Calculated properties

At the PBE0-D3(BJ)/SMD//B3LYP-D4 level, Sn-O bond breaking by HF2⁻(aq) in SnO modeled as a Sn(OH)-OSnOH cluster (explicit solvation by 3 further H2O, 1 mol dm⁻³ etchant, mechanism in which the metal first coordinates the new ligand) (remark: this method missed its lab check; rough, as its top isn't a saddle; the metal has fewer neighbors than in many solids, so may react far more easily than its film; the metal may hold too few waters; ωB97M-V's barriers on metals are below measured ones; forms with a further bridge, which can be much lower, were left out) shows an effective activation Gibbs energy at 25 °C (maximum rise above the lowest preceding minimum, reactants included) of 22.6 kJ/mol and a decadic logarithm of the Eyring–Polanyi rate per bond in s⁻¹ at 25 °C with etchant at 1 mol dm⁻³ of 8.8.
At the ωB97M-V/C-PCM//B3LYP-D4 level, the wet-etch step in which aqueous F⁻ together with NH4⁺ breaks the Si-Ge bond of SiH(OH)2-GeH3 (cluster model for SiGe) (associative mechanism, 3 additional explicit waters, preformed etchant complex at 1 mol/L) (remark: this method missed its lab check; ωB97M-V's barriers for Ge and SiGe are far above those from measured etch rates) shows an effective activation Gibbs energy at 25 °C (maximum rise above the lowest preceding minimum, reactants included) of 32.4 kJ/mol and a log10 k (Eyring, per bond, k in s⁻¹, 25 °C, 1 M preassociated etchant) of 7.1.
According to LC-ωPBE-D3(BJ)/SMD//B3LYP-D4, hydrolysis of the Al–N bond in the AlN cluster model AlCl2(H2O)-NHAl(OH)2(H2O) by H2O in aqueous solution (microsolvated by 3 additional waters, hydrolysis in pure water) (remark: this method missed its lab check; the metal has fewer neighbors than in many solids, so may react far more easily than its film; the metal may hold too few waters; ωB97M-V's barriers on metals are below measured ones; forms with a further bridge, which can be much lower, were left out) has an effective activation Gibbs energy at 25 °C (maximum rise above the lowest preceding minimum, reactants included) of 66.1 kJ/mol and a base-10 logarithm of the per-bond Eyring rate (s⁻¹) in neat water at 25 °C of 1.2.
At the r2SCAN-D4/SMD//B3LYP-D4 level, aqueous OH⁻ attack breaking the Si-O bond of Si(OSiH3)(OH)2-OH (SiO2 cluster model) (3 additional explicit H₂O, etchant at 1 mol L⁻¹, associative reaction path) (remark: this method missed its lab check) shows an effective activation Gibbs energy at 25 °C (maximum rise above the lowest preceding minimum, reactants included) of 56.4 kJ/mol and a decadic logarithm of the Eyring–Polanyi rate per bond in s⁻¹ at 25 °C with etchant at 1 mol dm⁻³ of 2.9.
At the r2SCAN-D4/SMD//B3LYP-D4 level, the SiH2(SiH2)5 + HF2⁻ reaction in water (Si-Si cleavage at SiH2-SiH2, ring cluster model of a-Si) (3 additional explicit water molecules, 1 M etchant, associative pathway, not the lowest path found) (remark: this method missed its lab check) shows an effective activation Gibbs energy at 25 °C (maximum rise above the lowest preceding minimum, reactants included) of 103.0 kJ/mol.
According to ωB97M-V/SMD//B3LYP-D4, the aqueous Si(SiH3)3-H + HF2⁻ reaction (Si-H cleavage, Si cluster model) (A-type (associative) path, +1 explicit H2O, 1 M etchant) (remark: this method missed its lab check; rough, as its top isn't a saddle; with so few waters the barrier may be far off) has an effective activation Gibbs energy at 25 °C (maximum rise above the lowest preceding minimum, reactants included) of 89.4 kJ/mol, a decadic logarithm of the Eyring–Polanyi rate per bond in s⁻¹ at 25 °C with etchant at 1 mol dm⁻³ of -2.9 and an Eyring log(k2/M⁻¹ s⁻¹) per bond at 25 °C and infinite dilution of -2.9.
According to r2SCAN-D4/SMD//B3LYP-D4, the aqueous cleavage of the Si-C bond of Si(OH)2F-CH3 (a cluster model of a low-k organosilicate) by H3PO4 (3 further explicit waters, etchant at 1 mol/L, associative path) (remark: this method missed its lab check) has an effective activation Gibbs energy at 25 °C (maximum rise above the lowest preceding minimum, reactants included) of 148.3 kJ/mol and a decadic logarithm of the Eyring–Polanyi rate per bond in s⁻¹ at 25 °C with etchant at 1 mol dm⁻³ of -13.2.
At the ωB97M-V/C-PCM//B3LYP-D4 level, the reaction of H3PO4 with Al(OH)2(H2O)–NH2 (model compound for AlN) that cleaves the Al–N linkage in aqueous solution (explicit solvation by 3 extra H2O, etchant conc. 1 M, alternate mechanism to the lowest found, via initial addition of the new ligand to the metal) (remark: this method missed its lab check; the metal has fewer neighbors than in many solids, so may react far more easily than its film; the metal may hold too few waters; ωB97M-V's barriers on metals are below measured ones) shows an effective activation Gibbs energy at 25 °C (maximum rise above the lowest preceding minimum, reactants included) of 36.0 kJ/mol.
At the LC-ωPBE-D3(BJ)/SMD//B3LYP-D4 level, hydrolysis of the Al–N bond in the AlN cluster model Al(OH)F(H2O)-NHAl(OH)2(H2O) by H2O in aqueous solution (microsolvated by 3 additional waters, hydrolysis in pure water) (remark: this method missed its lab check; the metal has fewer neighbors than in many solids, so may react far more easily than its film; the metal may hold too few waters; ωB97M-V's barriers on metals are below measured ones; forms with a further bridge, which can be much lower, were left out) shows an effective activation Gibbs energy at 25 °C (maximum rise above the lowest preceding minimum, reactants included) of 55.7 kJ/mol and a base-10 logarithm of the per-bond Eyring rate (s⁻¹) in neat water at 25 °C of 3.0.
At the PBE0-D3(BJ)/SMD//B3LYP-D4 level, the oxidation of the Al–N bond in the AlN cluster model Al(OH)2(H2O)-NH2 by H2O2 in aqueous solution (1 M etchant, +3 explicit H2O, multi-step oxidation) (remark: this method missed its lab check; the metal has fewer neighbors than in many solids, so may react far more easily than its film; the metal may hold too few waters; ωB97M-V's barriers on metals are below measured ones) shows an effective activation Gibbs energy at 25 °C (maximum rise above the lowest preceding minimum, reactants included) of 134.6 kJ/mol and a decadic logarithm of the Eyring–Polanyi rate per bond in s⁻¹ at 25 °C with etchant at 1 mol dm⁻³ of -10.8.
At the r2SCAN-D4/SMD//B3LYP-D4 level, H2O2-mediated Y–O bond scission in the Y2O3 model cluster YF2(H2O)-OY(OH)2(H2O) in water without cleavage of the etchant's O–O bond (explicit solvation by 3 extra H2O, etchant conc. 1 M, alternate mechanism to the lowest found, via initial addition of the new ligand to the metal) (remark: this method missed its lab check; the metal has fewer neighbors than in many solids, so may react far more easily than its film; the metal may hold too few waters; ωB97M-V's barriers on metals are below measured ones; forms with a further bridge, which can be much lower, were left out) shows an effective activation Gibbs energy at 25 °C (maximum rise above the lowest preceding minimum, reactants included) of 39.8 kJ/mol.
According to LC-ωPBE-D3(BJ)/SMD//B3LYP-D4, the aqueous oxidation of the Si-As bond of SiH2(OH)-AsH2 (a cluster model of arsenic-doped silicon) by H2O2 with HCl (3 further explicit waters, etchant at 1 mol/L, its parts already together, an alternative to the lowest path found, multistep oxidation) (remark: this method missed its lab check) has an effective activation Gibbs energy at 25 °C (maximum rise above the lowest preceding minimum, reactants included) of 104.9 kJ/mol.